r²SCAN+rVV10 gives PtS₄Sb₂ (space group P2₁/m) a formation energy per atom of -0.24 eV atom⁻¹.